Formula; Symmetry; Case; Method; Calculated E_gap (HOMO-LUMO) [eV]; net magnetic moment of the simulation cell (spin only) [Bohr magnetons]; Largest atomic spin magnetic moment [Bohr magnetons]
aluminum vanadate (AlVO4); F-43m; Ru at the vanadium position (Ru_V), on 1 of 4 sublattice sites; DD-RSH-CAM; 5.522; 1; 0.588